First-principles data

Q: What does r²SCAN+rVV10 give for the ligand transfer F* + AlCl(CH3)2 → Cl* + AlF(CH3)2, which hands Cl to the added Zr atom (originally bonded to 6 F; already with 1 Cl in place of as many F) on β-ZrF$_{4}$(100) with one ZrF$_{4}$ adunit (surface area of 1.54 nm² per cell)?
A: The chlorine-zirconium distance in the transition-state geometry, for the bond that forms is 2.43 Å, the aluminum-fluorine distance in the transition-state geometry, for the bond that forms is 2.47 Å, the aluminum-chlorine distance in the transition-state geometry, for the bond that breaks is 2.83 Å, the fluorine-zirconium distance in the transition-state geometry, for the bond that breaks is 1.93 Å and the ν$_{imag}$ of the transition state (lower bound) is 123 cm⁻¹.